Simulation summary

crystal	system	method	remark	result
Al(CH3) adsorbed on Al/Rh-terminated RhAl(110) precovered with 4.0 Cl per nm²	1.01 nm² cell	rev-vdW-DF2	-	adsorbate net charge from Bader charge analysis 1.26 e; adsorption-induced work function change 0.07 eV; largest harmonic frequency of the adsorbed species 3003 cm^-1
Al(CH3)2ClF adsorbed on Al/Ru-terminated RuAl(110)	-	rev-vdW-DF2	an adsorbate has partly split	adsorbate net charge from Bader charge analysis -0.61 e; ΔΦ_ads at an area of 1.01 nm² per adsorbate -0.21 eV; largest harmonic frequency of the adsorbed species 3015 cm^-1
Al(N(CH3)2)(dmap) adsorbed on Al-terminated Ni2Al3(10-11)	dmap: 1-dimethylamino-2-propoxide	rev-vdW-DF2	-	adsorbate net charge from Bader charge analysis -0.83 e; ΔΦ_ads at an area of 1.93 nm² per adsorbate -1.32 eV; largest harmonic frequency of the adsorbed species 3046 cm^-1
SiH3CH3 on Si-terminated C54 TiSi2(111) with 8.8 preadsorbed Si atoms per nm²	1.36 nm² cell	rev-vdW-DF2	-	adsorbate net charge from Bader charge analysis -0.03 e; adsorption-induced work function change -0.09 eV; largest harmonic frequency of the adsorbed species 3023 cm^-1
Mo((CH3)3CN)2(N(CH3)2)2 adsorbed on Mo(110) precovered with 5.7 CH3 per nm²	1.75 nm² cell	rev-vdW-DF2	-	adsorbate net charge from Bader charge analysis -0.04 e; adsorption-induced work function change -0.15 eV; largest harmonic frequency of the adsorbed species 3039 cm^-1
TaCl5 on Ta-ended bare θ-TaN(0001)	coverage 1.12 per nm², intact	r2SCAN+rVV10	partly dissociated, with a bond stretched by over 18%; the surface is metastable, as it has a lower form; at best metastable, as a reacted form is lower in r2SCAN+rVV10	Q_Bader(adsorbate), net -1.78 e; work function change upon adsorption 0.00 eV
SiH3CH3 adsorbed on Ni/Si-terminated NiSi(111) precovered with 0.6 iPr-dad per nm²	1.54 nm² cell, iPr-dad: 1,4-diisopropyl-1,4-diazabutadiene	rev-vdW-DF2	an adsorbed state may be short-lived	adsorbate net charge from Bader charge analysis -0.03 e; adsorption-induced work function change -0.04 eV; largest harmonic frequency of the adsorbed species 3014 cm^-1
Br adatom on Al-terminated Al3Ta(110) at an Br precoverage of 7.2 nm⁻²	1.4 nm² cell	rev-vdW-DF2	the surface itself rearranges; the layer rearranges into a lower form than its reference; the layer has a lower arrangement that the search missed; may include a further rebuilding of the surface	adsorbate net charge from Bader charge analysis -0.77 e; adsorption-induced work function change 0.22 eV; largest harmonic frequency of the adsorbed species 161 cm^-1
H2O adsorbed on Rh(211) precovered with 5.6 Cl per nm²	1.07 nm² cell	rev-vdW-DF2	-	adsorbate net charge from Bader charge analysis 0.08 e; adsorption-induced work function change -0.25 eV; largest harmonic frequency of the adsorbed species 3556 cm^-1
NiCl* on Si-precovered Ni-terminated δ-Ni2Si(100) (cell axes ordered b < a < c, 13.4 Si per nm²)	1.05 nm² cell	rev-vdW-DF2	-	adsorbate net charge from Bader charge analysis -0.81 e; adsorption-induced work function change 0.66 eV; largest harmonic frequency of the adsorbed species 398 cm^-1
Pt(MeCp)Me3 adsorbed on a free monolayer of WS2	coverage 0.72 per nm², intact	r2SCAN+rVV10	-	Q_Bader(adsorbate), net 0.00 e; E_vac(after adsorption) − E_vac(before adsorption) -0.14 eV
atomic I adsorbed on Ru(0001) precovered with 1.3 dmpd per nm²	1.59 nm² cell, dmpd: 2,4-dimethylpentadienyl	rev-vdW-DF2	-	adsorbate net charge from Bader charge analysis -0.22 e; adsorption-induced work function change -0.07 eV; largest harmonic frequency of the adsorbed species 123 cm^-1
CoCp2 adsorbed on bare β-Ga2O3(010)	coverage 0.73 per nm², intact	r2SCAN+rVV10	the surface is metastable, as it has a lower form; at best metastable, as a reacted form is lower in r2SCAN+rVV10	Q_Bader(adsorbate), net 0.27 e; E_vac(after adsorption) − E_vac(before adsorption) -1.51 eV; absolute Hirshfeld spin moment of the adsorbate 0.86 μ_B
WCl5 adsorbed on bare bixbyite Y2O3(111)	coverage 0.52 per nm², intact	r2SCAN+rVV10	-	Q_Bader(adsorbate), net -0.55 e; E_vac(after adsorption) − E_vac(before adsorption) 0.68 eV; absolute Hirshfeld spin moment of the adsorbate 1.00 μ_B
Ir(C2H4)(acac) adsorbate on Ir(100)	acac: acetylacetonate	rev-vdW-DF2	-	adsorbate net charge from Bader charge analysis -0.53 e; ΔΦ_ads at an area of 1.86 nm² per adsorbate -0.88 eV; largest harmonic frequency of the adsorbed species 3100 cm^-1
NO/Si(100)-(2×1) with NH2 and H on opposite ends of each dimer and every NH2 on the same side of the row	coverage 0.85 per nm², intact	r2SCAN+rVV10	at best metastable, as a reacted form is lower in r2SCAN+rVV10	Q_Bader(adsorbate), net -0.09 e; E_vac(after adsorption) − E_vac(before adsorption) 0.15 eV; absolute Hirshfeld spin moment of the adsorbate 0.97 μ_B
SiN(CH3)2 on Ru/Si-terminated RuSi(110) (CsCl type) with 14.4 Si/nm² precoverage	0.97 nm² cell	rev-vdW-DF2	the surface itself rearranges	adsorbate net charge from Bader charge analysis 0.32 e; adsorption-induced work function change -0.46 eV; largest harmonic frequency of the adsorbed species 2993 cm^-1
B2H6 adsorbed on the clean Pd(111) surface	coverage 0.95 per nm², intact	r2SCAN+rVV10	at best metastable, as a reacted form is lower in r2SCAN+rVV10	Q_Bader(adsorbate), net 0.05 e; work function change upon adsorption -0.38 eV
atomic H adsorbed on Si-terminated Mo3Si(110) precovered with 11.8 N per nm²	1.35 nm² cell	rev-vdW-DF2	the surface itself rearranges; the layer rearranges into a higher form than its reference, and a lower one may exist; the layer has a lower arrangement that the search missed; may include a further rebuilding of the surface	adsorbate net charge from Bader charge analysis -0.65 e; adsorption-induced work function change -0.02 eV; largest harmonic frequency of the adsorbed species 2140 cm^-1
WBr5(ads) on Si-terminated t-WSi2(112) with preadsorbed Si (14.5 nm⁻²)	1.24 nm² cell	rev-vdW-DF2	it may split as it lands; the search may have missed a lower arrangement of the layer	adsorbate net charge from Bader charge analysis -1.19 e; adsorption-induced work function change 0.60 eV; largest harmonic frequency of the adsorbed species 221 cm^-1
MoCl5* on bixbyite In2O3(111) fluorinated with 3.4 bridging F per nm²	coverage 0.56 per nm², intact	r2SCAN+rVV10	at best metastable, as a reacted form is lower in r2SCAN+rVV10; a bond of the surface opens	Q_Bader(adsorbate), net -0.27 e; E_vac(after adsorption) − E_vac(before adsorption) 0.45 eV; absolute Hirshfeld spin moment of the adsorbate 1.02 μ_B
CH3 adsorbed on Si-terminated NbSi2(10-12) precovered with 9.8 Si per nm²	1.53 nm² cell	rev-vdW-DF2	-	adsorbate net charge from Bader charge analysis -0.64 e; adsorption-induced work function change -0.10 eV; largest harmonic frequency of the adsorbed species 3010 cm^-1
atomic H adsorbed on Al-terminated θ-CuAl2(001) precovered with 2.2 dmap per nm²	1.83 nm² cell, dmap: 1-dimethylamino-2-propoxide	rev-vdW-DF2	the surface itself rearranges	adsorbate net charge from Bader charge analysis -0.73 e; adsorption-induced work function change 0.06 eV; largest harmonic frequency of the adsorbed species 1583 cm^-1
Pt(PF3) on Pt(111)	-	rev-vdW-DF2	-	adsorbate net charge from Bader charge analysis 0.08 e; ΔΦ_ads at an area of 1.29 nm² per adsorbate -0.19 eV; largest harmonic frequency of the adsorbed species 851 cm^-1